orthorhombic BrCl2F4IK4 (Amm2) was studied in SevenNet-0 (machine-learned potential), where its transverse speed of sound in a polycrystal equals 1.184 km/s and its elastic Debye temperature equals 135.6 K.